Calculated properties

- ZrSnSe4 [P2/m], sheet, 1 layer: r²SCAN+D3(BJ) cleavage energy 0.32 J/m2
- CsVS₃ [#2]: rev-vdW-DF2 density of states within about 0.4 eV of the Fermi level 0.354 states/eV per atom, spin polarisation near the Fermi level -9.74 %, largest spin moment on one atom 0.435 μB
- Zn₄S₂SeTe [#82], As at the Se position, on 1 of 5 sublattice sites: r²SCAN+rVV10 theoretical widest gap near the Fermi level 1.578 eV, theoretical gap between filled and empty levels 0.117 eV
- Ti2VAu [P42/mmc], neutral V-on-Ti antisite, 32-atom cell, from the pure elements: PET-OMat-S (machine-learned potential) formation energy 0.41 eV